With LDA, we obtain for InTlF6 (R-3) an elastic constant C33 of 83.68 GPa, an elastic constant C44 of 31.50 GPa, a Poisson's ratio (Hill average) of 0.374, a longitudinal speed of sound in a polycrystal of 3.711 km/s, a transverse speed of sound in a polycrystal of 1.667 km/s and an elastic Debye temperature of 235.5 K.
With PBEsol, we obtain for Sc₃Ni₂Ag (P4/mmm, #123) (keeping the Sc₃Pd₂Ag lattice) an elastic constant C33 of 114.7 GPa, an elastic constant C44 of 33.01 GPa, a Poisson's ratio (Hill average) of 0.296, a longitudinal speed of sound in a polycrystal of 4.627 km/s, a transverse speed of sound in a polycrystal of 2.489 km/s and an elastic Debye temperature of 315.2 K.
Calculations on MgSc₂SnO₆ (R3, #146) with PBEsol yield an elastic constant C33 of 238.4 GPa, an elastic constant C44 of 78.57 GPa, a Poisson's ratio (Hill average) of 0.297, a longitudinal speed of sound in a polycrystal of 7.531 km/s, a transverse speed of sound in a polycrystal of 4.043 km/s and an elastic Debye temperature of 595.9 K.
Calculations on Mo₂W₅ (R3̄m, #166) with PBEsol yield an elastic constant C33 of 485.4 GPa, an elastic constant C44 of 155.7 GPa, a Poisson's ratio (Hill average) of 0.297, a longitudinal speed of sound in a polycrystal of 5.463 km/s, a transverse speed of sound in a polycrystal of 2.938 km/s and an elastic Debye temperature of 390.8 K.
Calculations on Nb₃MoC₄ (I4/mmm, #139) (keeping the Zr₃MoC₄ lattice) with PBEsol yield an elastic constant C33 of 440.5 GPa, an elastic constant C44 of 141.1 GPa, a Poisson's ratio (Hill average) of 0.203, a longitudinal speed of sound in a polycrystal of 7.492 km/s, a transverse speed of sound in a polycrystal of 4.572 km/s and an elastic Debye temperature of 657.5 K.
With r2SCAN, we obtain for Ru₂VO₆ (P4₂/mnm, #136) an elastic constant C33 of 337.1 GPa, an elastic constant C44 of 129.7 GPa, a Poisson's ratio (Hill average) of 0.335, a longitudinal speed of sound in a polycrystal of 8.091 km/s, a transverse speed of sound in a polycrystal of 4.029 km/s and an elastic Debye temperature of 621.8 K.
Calculations on ScHfAs (P4/nmm, #129) (keeping the ScHfSb lattice) with r2SCAN yield an elastic constant C33 of 116.7 GPa, an elastic constant C44 of 42.45 GPa, a Poisson's ratio (Hill average) of 0.221, a longitudinal speed of sound in a polycrystal of 3.877 km/s, a transverse speed of sound in a polycrystal of 2.321 km/s and an elastic Debye temperature of 269.4 K.
With PBEsol, we obtain for Cd4SeTe3 (P3m1) (on the lattice of Cd4STe3) an elastic constant C33 of 78.75 GPa, an elastic constant C44 of 10.85 GPa, a Poisson's ratio (Hill average) of 0.378, a longitudinal speed of sound in a polycrystal of 3.352 km/s, a transverse speed of sound in a polycrystal of 1.484 km/s and an elastic Debye temperature of 157.4 K.